Computed values

Within HSE06 on r2SCAN geometries, a Ga atom (bonded to 4 O; 2.92 Å from the defect) at an O vacancy (charge +2; the missing O was bonded to 1 In, 1 Ga and 1 Zn; nearest metals Zn at 1.7 Å, In at 2.1 Å, Ga at 2.9 Å, Zn at 3.2 Å and Zn at 3.5 Å) in a-InGaZnO₄ (cooling rate 270 K/ps) (remark: such values missed their lab check; a learned potential made the glass; includes a lasting rearrangement of the glass) is found to have a quadrupole interaction constant C_Q of the ⁷¹Ga nucleus of -14.3 MHz.